Simulation summary

HSE12s gives orthorhombic Al2CuCo (#44) (remark: doubtful: it relaxed to a cell whose proportions differ from the given one's by over 8%) a density of states N(E) averaged over approximately EF ± 0.2 eV of 0.208 states/eV per atom and an average vF of 7.532 10⁵ m/s.